DFT results

crystal & symmetry & functional & remark & ΔH$_f$ [eV/atom] \\
\hline
tetragonal NiCoSi$_2$ & P4mm, no. 99 & PBE & doubtful: it includes the strain energy of another functional's geometry & -0.4 \\